First-principles data

Bi2 Mn1 Se2 Te2 [R3m, rhombohedral] by rev-vdW-DF2 -> V/N 29 Å3/atom